Calculated properties

compound; space group; system; method; remark; result
cubic tungsten; Im-3m, cubic; He_i diffusion, under 1 bar of He, as if the solution stayed dilute and no compound formed; r²SCAN + harmonic transition-state theory; "not checked against measurements; rough, as the barrier is comparable to kT"; "common logarithm of the permeability coefficient in atoms per metre per second at 100 °C -72.8; common logarithm of the permeability coefficient in atoms per metre per second at 400 °C -33.1; common logarithm of the permeability coefficient in atoms per metre per second at 800 °C -14.7"
the Σ9 (114)[1-10] symmetric tilt grain boundary in fcc Ag; -; -; r²SCAN + Landauer transport; "this method missed its lab check; a lower structure may exist; may depend on the cell's size"; "area-specific resistance 0.106 fΩ m²; average probability of electron reflection 8.46 %; specific Landauer conductance (per unit area) 0.7975 ×10¹⁵ S/m²"
reaction Mo(C6H6)2* → Mo(cyclo[CCHCHCHCHCH])(C6H6)* + H* on Mo(110) precovered with 9.1 NH per nm²; -; 1.75 nm² cell; harmonic transition-state theory on RPBE//rev-vdW-DF2; "the barrier may be too high, as the path starts above the reactants' lowest state; the layer rearranges into a higher form than its reference, and a lower one may exist; any barrier to entering the layer is left out; may be too fast, as any rise to the separated fragments isn't counted"; log10 of the unblocked reaction probability per gas-surface encounter at 300 °C (no blocking by the layer) -17.9
gas-phase dissociative electron attachment e⁻ + Al(vinyl) → Al⁻ + C2H3; -; -; r²SCAN-D4//ωB97X-D3(BJ); not checked against measurements; Eth (thermochemical, 0 K) 2.57 eV
InGaZnO4 (amorphous); -; "Ga atom (bonded to 5 O; to 4 O without the defect; 3.90 Å from the defect) at interstitial H (charge -1; as H on metal; nearest metals Ga at 1.7 Å, Zn at 1.8 Å, Ga at 2.9 Å, Zn at 2.9 Å and Ga at 3.2 Å)"; LAK on r²SCAN geometries; "such values missed their lab check; a learned potential made the glass; usually not the lowest form at this charge"; C_Q(⁷¹Ga) 27.1 MHz
A-lanthanum oxide; -; Vac_O defect, in its lowest form at each charge; HSE; not checked against measurements; "lowest principal elastic dipole moment at charge 0 (positive sign: defect expands the lattice) 5.0 eV; middle principal value of the elastic dipole tensor Pij at q = 0 (positive = expands the crystal) 5.8 eV; maximum eigenvalue of the elastic dipole tensor Pij for q = 0 (positive = expansive) 5.8 eV"
antipolar Pbca ZrO2 doped with 12.5 cat.% Ge that successively fills adjacent cation planes perpendicular to the b axis of the polar phase; -; stress-free, Zr28Ge4O64 cell; LDA; not checked against measurements; "min(apc, bpc, cpc) 4.959 Å; length of the middle pseudocubic axis 5.011 Å; pseudocubic long-axis length 5.175 Å"
monoclinic HfO2; P21/c; interstitial H next to interstitial H, charge +1, spin 1/2, about C1 symmetry, nucleus: O with 4 Hf at 2.12 to 2.28 Å, 2.13 Å from the atom with the most spin; r²SCAN on HSE06 geometries; this charge is never the stable one; "electric quadrupole interaction constant eQV_zz/h of O-17 -0.38 MHz; ∫(ρ↑ − ρ↓) dV over the atom's Voronoi cell 0.080 electrons"
amorphous SiO2 with 4.1×10¹⁴ OH/cm²; -; "reaction C2H2N3* + H2O → triazole + OH* at a full inhibitor layer of 1,2,4-triazole (bound by triazole + OH* → C2H2N3* + H2O; 3.4 per nm²), 1.45 nm² cell"; r²SCAN+rVV10; "this method missed its lab check on layers' densities and losses; one patch of a glass that a learned potential made; the slab has a lower form"; "activation energy from the adsorbed state 0.30 eV; ETS relative to the separated reactants -0.39 eV; ΔE, separated reactants → adsorbed products -1.03 eV; ΔE, separated reactants → separated products -0.37 eV; product desorption energy 0.66 eV"
polar o-phase of ZrO2 (space group Pca2_1) doped with V at 12.5% of cation sites and charge-balanced by vacancies on 3.12% of cation sites; -; stress-free, one quasi-random Zr27V4O64 cell, single domain, axis 1 the long one and 3 along the polarization as counted from fluorite; r²SCAN; not checked against measurements; "piezoelectric coefficient e33 -1.37 C m⁻²; piezoelectric coefficient e31 -1.78 C m⁻²; piezoelectric coefficient e32 -1.76 C m⁻²; piezoelectric coefficient e15 -0.32 C m⁻²; piezoelectric coefficient e24 0.81 C m⁻²"
CCHCHC adsorbed on Co(0001); -; -; optB88-vdW//rev-vdW-DF2; the same calculation in rev-vdW-DF2 missed its lab check; formation energy relative to CH4(g) and H2(g) 4.71 eV
charge-compensated Al-doped tetragonal Hf0.5Zr0.5O2 (P42/nmc) with Al on 6.25% of cation sites and vacancies on 1.56% of O sites; -; clamped to the polar phase's (111) plane at +1% biaxial strain, in its own lowest orientation, one quasi-random Hf15Zr15Al2O63 cell; r²SCAN+rVV10; the tetragonal cell is distorted, and is tetragonal only on average; "mass density 7.970 g/cm³; effective infrared-active mode frequency 214 cm⁻¹"